First-principles data

rhombohedral AlLaO$_{3}$ (space group #167), missing Al atom neighboring the H interstitial / DFT-HSE06 (remark: the host may rearrange around v_Al–H_i(+2); a level of v_Al–H_i may be missing) / total magnetization for charge state q = +2: 2 μB